RPBE on rescaled rev-vdW-DF2 geometries gives Mo/Si-terminated tetragonal MoSi2(110) with one Si atom 2.3 Å below the surface replaced by Sb (remark: the same calculation in rev-vdW-DF2 missed its lab check on pure metals) a substitution energy (Sb taken from gaseous SbH3 minus 3/2 H2, Si returned to solid Si) of 1.16 eV and a segregation energy (from the like site 4.5 Å deep, negative if this site is favored) of -0.01 eV.

BEEF-vdW on rescaled rev-vdW-DF2 geometries gives Sc_W in W(100) (site depth 3.1 Å) (remark: the same calculation in rev-vdW-DF2 missed its lab check on pure metals) a substitution energy (Sc taken from solid Sc, W returned to solid W) of 0.18 eV and a segregation energy (from the like site 4.6 Å deep, negative if this site is favored) of -0.50 eV.

BEEF-vdW on rescaled rev-vdW-DF2 geometries gives Ag_Mo in Mo(100) (site depth 3.0 Å) (remark: the same calculation in rev-vdW-DF2 missed its lab check on pure metals) a substitution energy (Ag taken from solid Ag, Mo returned to solid Mo) of 2.03 eV and a segregation energy (from the like site 4.6 Å deep, negative if this site is favored) of -0.14 eV.

BEEF-vdW on rescaled rev-vdW-DF2 geometries gives Nb substituting for one Ru atom in the first layer of the Ru(0001) surface (remark: the same calculation in rev-vdW-DF2 missed its lab check on pure metals) a substitution energy (Nb taken from solid Nb, Ru returned to solid Ru) of -0.85 eV and a segregation energy (from the like site 4.2 Å deep, negative if this site is favored) of -0.32 eV.